DFT results

Formula	Symmetry	Theory	Remark	net magnetization [Bohr magnetons per atom]
Ag5 Sc4 Tm1	P4/mmm	r2SCAN meta-GGA	4f moments left out	0.0